Calculated properties

[DD-PBE0 on HSE06 geometries] tetragonal strontium titanium trioxide [I4/mcm], substitutional manganese impurity at the titanium site (Mn_Ti), charge -1, spin 2, about C1 symmetry, nucleus: Mn with 6 O at 1.92 to 2.10 Å, part of the defect and with the most spin (remark: transition-metal guests' couplings missed their lab check; some of the distortion may be the host's own; the orbital term is left out, and may be large): ⁵⁵Mn Fermi contact parameter = -128 MHz, dipolar part T of the ⁵⁵Mn hyperfine interaction (A∥ = a_iso + 2T) = 31.6 MHz